{"formula": "amorphous indium gallium zinc oxide with an atomic ratio of In:Ga:Zn = 1:4:1", "case": "Ga atom (neighbours O at 1.81, 1.85 and 1.93 Å; H at 1.57 Å; nearest metal Ga at 3.08 Å; 1.57 Å from the defect) at an O vacancy holding one H (charge -1; as H on metal; the missing O was bonded to 2 Ga and 1 Zn; nearest metals Zn at 1.6 Å, Ga at 1.7 Å, Ga at 1.9 Å, Ga at 3.2 Å and Ga at 3.2 Å)", "xc": "r2SCAN ΔSCF", "remark": "not checked against measurements; a learned potential made the glass; metals trap two of the electrons, and in HSE06 such forms are almost never as stable as charge +1; without the cell's charged background, about 0.2 eV higher per unit of positive charge", "core-level Ga 2p binding-energy shift (relative to its element's mean in the defect-free film) [eV]": -0.38}
{"formula": "amorphous GaZnO_x (Ga/Zn = 5/1)", "case": "Ga atom (neighbours O at 1.87, 1.87 and 1.95 Å; H at 1.57 Å; nearest metal Ga at 3.01 Å; 1.57 Å from the defect) at an O vacancy holding two H (charge +2; as one H on metal and a hydroxyl; the missing O was bonded to 2 Ga and 1 Zn; nearest metals Ga at 1.8 Å, Ga at 2.1 Å, Zn at 2.5 Å, Ga at 2.9 Å and Ga at 3.1 Å)", "xc": "LAK ΔSCF on r2SCAN geometries", "remark": "not checked against measurements; a learned potential made the glass; without the cell's charged background, about 0.2 eV higher per unit of positive charge", "core-level Ga 2p binding-energy shift (relative to its element's mean in the defect-free film) [eV]": 0.50}
{"formula": "Ga₂O₃ in the amorphous phase", "case": "Ga atom (with a share of the trapped electrons; neighbours O at 1.88, 1.89 and 1.95 Å; nearest metal Ga at 2.41 Å; 2.83 Å from the defect) at interstitial H (charge -1; as a hydroxyl; nearest metals Ga at 2.4 Å, Ga at 2.6 Å, Ga at 2.8 Å, Ga at 2.8 Å and Ga at 2.9 Å)", "xc": "LAK ΔSCF on r2SCAN geometries", "remark": "not checked against measurements; a learned potential made the glass; metals trap two of the electrons; without the cell's charged background, about 0.2 eV higher per unit of positive charge", "core-level Ga 2p binding-energy shift (relative to its element's mean in the defect-free film) [eV]": -0.32}
{"formula": "amorphous InGaO_x (In/Ga = 1/5)", "case": "Ga atom (with a share of the trapped electrons; neighbours O at 1.86, 1.90 and 1.96 Å; nearest metal Ga at 2.62 Å; 1.41 Å from the defect) at an O vacancy (charge 0; the missing O was bonded to 1 In and 2 Ga; nearest metals Ga at 1.3 Å, Ga at 1.4 Å, In at 2.6 Å, Ga at 3.3 Å and In at 3.7 Å)", "xc": "r2SCAN ΔSCF", "remark": "not checked against measurements; a learned potential made the glass", "core-level Ga 2p binding-energy shift (relative to its element's mean in the defect-free film) [eV]": -0.61}
{"formula": "Al₀.₂₅Ga₀.₇₅N coherently grown on (0001)-oriented GaN", "case": "Ga atom (bonded to 3 N at 1.90 Å; 2.1 Å from the defect's centre; 0.9 Å into the GaN from the interface at the Ga face (0001) of GaN) at an N vacancy with added H (charge +2; 1.4 Å into the GaN from the interface at the Ga face (0001) of GaN) in a stack", "xc": "r2SCAN ΔSCF on HSE06 geometries", "remark": "atoms' shifts narrowly missed their lab check; one small model of the interface; the alloy is an ordered stand-in; the passivant doesn't stay bonded at the defect", "core-level Ga 2p binding-energy shift (relative to the mean line inside the GaN without the defect) [eV]": 1.37}
{"formula": "amorphous Al₂O₃ film on a β-Ga₂O₃(2̄01) substrate", "case": "Ga atom (bonded to 4 O at 1.81 to 1.95 Å; 2.4 Å from the defect's centre; 4.0 Å into the β-Ga2O3 from the interface) at interstitial H (charge +1; 4.0 Å into the β-Ga2O3 from the interface) in a stack", "xc": "PBEsol ΔSCF on HSE06 geometries", "remark": "atoms' shifts narrowly missed their lab check; one small model of the interface; the glass has partly ordered", "core-level Ga 2p binding-energy shift (relative to the mean line inside the β-Ga2O3 without the defect) [eV]": 0.62, "initial-state part of the Ga 2p shift (relative to the mean line inside the β-Ga2O3 without the defect) [eV]": 0.74, "final-state (screening) part of the Ga 2p shift (relative to the mean line inside the β-Ga2O3 without the defect) [eV]": -0.12}
{"formula": "sapphire (aluminum(III) oxide)", "case": "pair made of a Ga-on-Al substitution and a Zn-on-Al substitution (GaAl–ZnAl), charge -1, atom: Ga with 6 O at 1.87 to 2.11 Å, part of the defect", "xc": "PBEsol ΔSCF on r2SCAN geometries", "remark": "such values missed their lab check, which had only other elements", "core-level Ga 2p binding-energy shift (relative to Ga on Al's site at charge 0) [eV]": -0.50}
{"formula": "Al₂O₃ on the cation-terminated (001) face of In₀.₅Ga₀.₅As", "case": "Ga atom (bonded to 1 O at 1.83 Å and 2 As at 2.45 to 2.47 Å; 3.2 Å from the defect's centre; 0.6 Å into the In0.5Ga0.5As from the interface) at an O vacancy (charge +2; 0.8 Å into the amorphous Al2O3 from the interface) in a stack", "xc": "HSE06 ΔSCF", "remark": "atoms' shifts narrowly missed their lab check; one small model of the interface; the alloy is an ordered stand-in; atoms move off their sites", "core-level Ga 2p binding-energy shift (relative to the mean line inside the In0.5Ga0.5As without the defect) [eV]": 1.22}